Simulation summary

| formula | symmetry | case | theory | remark | energy of substitution [eV] |
|---|---|---|---|---|---|
| Ir3Ru | I4/mmm, No. 139 | Co(Ir) (site 2 of 2), site fraction 1/24 | r2SCAN | doubtful | 0.30 |
| NNi2W3 | P4_132, No. 213 | C(N), site fraction 1/4 | HSE06 | - | 0.81 |
| Al5NbTi4 | Cm, No. 8 | Cd(Al) (next to 6 Al, 2 Nb and 4 Ti), site fraction 1/15 | r2SCAN | - | 0.98 |
| beta-bismuth tantalate | - | Hf(Bi) (site 2 of 2), site fraction 1/4 | MACE-MPA-0+D3(BJ) (machine-learned potential) | - | -4.97 |
| Sc4Sb2AsTe | P2/m | Ti substituting for Sc (next to 2 As, 3 Sb and 1 Te), 1 in 16 | HSE06 | doubtful: it includes the strain energy of another functional's geometry | 1.40 |
| CaLa3Se4 | Cmmm, No. 65 | I(Se) (next to 2 Ca and 4 La), site fraction 1/16 | r²SCAN+D3(BJ) | doubtful: it includes the strain energy of another functional's geometry | 1.95 |
| L12 CrPt3 | Pm-3m | Ir substituting for Pt, 1 in 24 | r2SCAN | doubtful | 0.24 |
| CaGe2PdPt | I-4m2, No. 119 | Co(Pd), site fraction 1/5 | SevenNet-0 (machine-learned potential) | - | 0.54 |
| L12 Ni3Fe | Pm-3m | Ta substituting for Ni, 1 in 24 | PET-OMat-S (machine-learned potential) | - | 0.21 |
| ordered Mg0.5Cd0.5S0.5Se0.5 | P4/mmm, No. 123 | Zn(Mg), site fraction 1/8 | r2SCAN | doubtful: it includes the strain energy of another functional's geometry | 1.90 |
| Cu3AsSe4 | I-42m | Te substituting for Se, 1 in 16 | r2SCAN | - | 0.38 |
| CuGeTi | I4/mmm, No. 139 | Bi(Ge), site fraction 1/18 | SG4 | doubtful: it includes the strain energy of another functional's geometry | 1.93 |
| AlZnZr2 | I4/mmm, No. 139 | Pb(Al), site fraction 1/8 | r2SCAN | - | 0.52 |
| AlF6Ir | R-3, No. 148 | Mn(Ir), site fraction 1/4 | HSE06 | doubtful: it includes the strain energy of another functional's geometry | -4.46 |
| RhV8 | I4/mmm, No. 139 | Ti(V) (next to 8 V), site fraction 1/24 | r²SCAN+rVV10 | - | 0.36 |
| monoclinic arsenic telluride | - | Re(Te) (site 1 of 3), site fraction 1/18 | MS1 | doubtful: it includes the strain energy of another functional's geometry | 2.63 |